* hydrogenated amorphous silicon carbonitride (SiCN:H) with 39% H (modelled as Si36N22C28H54), reaction Si-N + H2 → Si-H + H-N of one molecule with one Si-N bond, at one 1.75 Å bond picked for a low transition state, with the attacked Si bonded to 2 N and 2 C, and the leaving N to 1 H and 2 Si at angles of 108° and 115° to the bond, in the product: r²SCAN+rVV10 (remark: the glass is a bond-switching model; the attacked bond doesn't fully break) r(Si_attacked–N_leaving) 1.96 Å, distance of the molecule's attacking hydrogen atom from the attacked silicon atom 1.51 Å, distance between the molecule's attacking and transferred hydrogen atoms 2.04 Å, distance between the leaving N and the transferred H 1.02 Å